Computed values

Within hybrid DFT (HSE06), triclinic Cs3LuBrCl5 [P1] (remark: doubtful) is found to have a hole mass (harmonic mean over directions) of 3.971 m_e.
Within DFT (r2SCAN), Sn2SbAs5 [Fmm2] (remark: doubtful: the cell and its end members may not have kept one structure) is found to have an energy of mixing from SnSb3 and SnAs3 in the Pmm2 structure of -19.95 meV/atom.
RbIrS2 [R-3m] was studied in DFT (r2SCAN), where its electron effective mass equals 0.39 m_e.
Sr2Ir2GaGe [P4mm] was studied in DFT (r2SCAN), where its volume equals 23.4 Å³/atom.
rhombohedral SbGaSSe2 [R3m] was studied in PBEsol+D3, where its formation energy equals -0.45 eV/atom.
Within PBEsol+D3(BJ), monoclinic MgCdHgZnTe4 [Pm] (remark: doubtful: it includes the strain energy of another functional's geometry) is found to have an energy of mixing from MgCd2ZnTe4 and MgHg2ZnTe4 in the Pmm2 structure of 0.358 meV/atom.
tetragonal W4Ru [I4/m] was studied in DFT-PBEsol, where its elastic constant C33 equals 466.6 GPa, its elastic constant C44 equals 150.5 GPa, its Drude plasma energy (mean over directions) equals 5.758 eV, its Drude plasma energy (in the basal plane) equals 5.397 eV, its Drude plasma energy (along c) equals 6.420 eV and its resistivity times mean free path, ρλ (mean over directions) equals 7.503 10⁻¹⁶ Ω m².
rhombohedral ZnAlAsS [R3m] ((0001) in-plane biaxial strain of -1.2%) was studied in hybrid DFT (HSE06), where its calculated smallest direct gap equals 2.285 eV.